Simulation summary

We ran WC on LuLiS2 (space group I4_1/amd, no. 141) and found that its hole conductivity effective mass (directional harmonic mean) is 0.503 m_0. We ran rMGGAC on Ta2Te8ICl (space group P1) and found that its hole conductivity effective mass (directional harmonic mean) is 0.692 m_0.